Q: What does r²SCAN+rVV10 shifted to the HSE06 gap give for C19H19NS (P21)?
A: The refractive index in the long-wavelength limit is 1.79, the ε∞ is 3.21, the n(589 nm) is 1.84, the birefringence in the long-wavelength limit is 0.222, the birefringence at a wavelength of 589 nm is 0.261 and the Abbe number (νd) is 20.

Q: What does r²SCAN+rVV10 give for MgSb2Te4 (C2/m)?
A: The calculated direct gap Eg,dir with spin-orbit coupling included is 0.64 eV.

Q: What does r²SCAN+rVV10 give for Fr2K2OI2 (I4/mmm)?
A: The enthalpy of formation is -1.51 eV atom⁻¹.

Task: estimate the r2SCAN result for CoCu3Ga6 (P3m1).
Answer: C11 189 GPa, C12 92.3 GPa, C13 53.5 GPa, C33 278 GPa, C44 52.3 GPa and C14 9.2 GPa

Q: What does r²SCAN+U give for Li2ZnMn3O8 (P213)?
A: The E_VBM − E_VBM(opposite spin) is 0.46 eV and the energy of the other spin channel's band edge above the conduction band minimum is 0.82 eV.

Task: estimate the r²SCAN shifted to the HSE06 gap result for layered perovskite NaYTiO4 (Pbcm).
Answer: energy at which direct absorption first reaches 1 per micrometre 4.32 eV, calculated E_onset − Eg 0.16 eV, energy at which direct absorption first reaches 10 per micrometre 5.65 eV, direct-transition absorption coefficient α(589 nm) 0.00 per μm and theoretical maximum power conversion efficiency of a 0.5 μm thick solar cell from direct absorption 0.0 %

Task: estimate the r²SCAN+U result for CsV2P5O16 (Pc).
Answer: net magnetization 0.17 Bohr magnetons per atom

Task: estimate the r²SCAN+SOC result for Rb5GeP3 (Pnma).
Answer: valence-band spin splitting 0.00 meV, valence-band spin-splitting coefficient α 0.00 eV Å, conduction-band spin splitting 0.00 meV and spin-splitting strength α in the conduction band 0.00 eV Å

Task: estimate the r²SCAN+rVV10 result for C22H30N4O12Zn3 (P-1).
Answer: N 2p PDOS per atom integrated over occupied states 3.4, occupied N 2p band center relative to the valence band maximum -5.37 eV, H 1s PDOS per atom integrated over occupied states 0.6, occupied H 1s band center relative to the valence band maximum -5.43 eV, Zn 3d PDOS per atom integrated over occupied states 9.9 and occupied Zn 3d band center relative to the valence band maximum -4.79 eV

Task: estimate the r²SCAN+rVV10 result for C14H19NO3S (P-1).
Answer: calculated band gap Eg 4.09 eV

Task: estimate the r²SCAN+U result for CuGaCrO4 (P4122).
Answer: net magnetization 0.29 Bohr magnetons per atom

Q: What does r²SCAN+rVV10 shifted to the HSE06 gap give for PuSeBr (Pmmn)?
A: The refractive index na at 589 nm is 2.38, the n (E ∥ b, λ = 589 nm) is 2.43 and the real part of the refractive index for E ∥ c at 589 nm is 2.17.

Q: What does r2SCAN give for AcPd4Cd (F-43m)?
A: The λ at the reflectance dip is 700 nm and the reflectivity at the bottom of the spectral dip is 51 %.

Task: estimate the r2SCAN result for Zr6CoP2 (P-62m).
Answer: ħω_p 3.15 eV, Fermi velocity vF (rms) 2.76 ×10⁵ m/s, electrical resistivity times electron MFP 14.6 ×10⁻¹⁶ Ω m², lowest free-carrier plasma energy 2.25 eV, largest principal value of ωp 4.42 eV and resistivity–mean free path product along the best axis 7.94 ×10⁻¹⁶ Ω m²

Task: estimate the r2SCAN result for Hf2AgZn6 (P6/mmm).
Answer: unscreened intraband plasma energy 4.33 eV, lowest principal unscreened plasma frequency 3.47 eV, lowest-energy plasmon 14.63 eV, localised surface plasmon Q factor (−ε1/ε2) for 633 nm light 0.02, solar absorptance of an opaque sample 42 % and luminous transmittance of a 10 nm thick film 24 %

Q: What does HSE06 give for CsMgVBr6 (C2)?
A: The calculated band gap Eg is 2.63 eV.

Task: estimate the r2SCAN result for Mg2AgIn (P4/mmm).
Answer: real permittivity ε′ at 633 nm -26 and imaginary part of the dielectric constant at a wavelength of 633 nm 18

Task: estimate the r2SCAN result for Ce6B2C3Br3 (P2/m).
Answer: absorption cross section per unit volume of a small sphere in water from 400 to 700 nm 16 μm²/μm³ and absorption cross section per unit volume of a small sphere in water from 700 to 1350 nm 8.9 μm²/μm³

Task: estimate the r2SCAN result for Sc7Bi (Fm-3m).
Answer: imaginary part of the interband dielectric function at 0.5 eV 61, imaginary part of the interband dielectric function at 0.75 eV 46, imaginary part of the interband dielectric function at 1 eV 33, imaginary part of the interband dielectric function at 1.25 eV 28, imaginary part of the interband dielectric function at 1.5 eV 26 and imaginary part of the interband dielectric function at 2 eV 15

Task: estimate the r2SCAN result for K2SmYO4 (P2/m).
Answer: conduction-band effective mass 0.73 m_e

Q: What does r²SCAN+rVV10 give for Cs3LaEr2Se6 (C2/m)?
A: The hole effective mass along the a axis is 0.65 m_e, the hole effective mass along the b axis is 0.66 m_e and the hole effective mass perpendicular to the ab plane is 4.2 m_e.

Q: What does r2SCAN give for the 193Ir Mössbauer effect in SrRhIrB2 (I-4m2)?
A: The Ir isomer shift relative to Ir metal is 0.49 mm/s.

Q: What does r2SCAN give for V2W3Mo3 (Immm)?
A: The N(EF) with SOC is 0.47 per eV per atom.

Task: estimate the r2SCAN result for Ba3YPtRuO9 (C2/m).
Answer: C44 22.5 GPa, C55 23.7 GPa, C66 60.9 GPa, C15 2.4 GPa, C25 3.1 GPa and C35 0.8 GPa